Computed values

- α-cobalt dicyanamide, Co-site Al (Al(Co)), 1/4 substitution: PBEsol substitutional energy -3.10 eV
- Ta [Im-3m], Hf substituting for Ta, 1 in 32: MACE-MPA-0 (machine-learned potential) substitutional energy 0.45 eV
- ordered In2.5Ga0.5N2As [P1, No. 1], As-site Sn (Sn(As)) (next to 1 Ga and 3 In), 1/4 substitution: r2SCAN substitutional energy 1.82 eV
- ordered Sr0.75Ca0.25Ag [P4/mmm, No. 123], Ag-site Cd (Cd(Ag)), 1/16 substitution: PBEsol substitutional energy -0.09 eV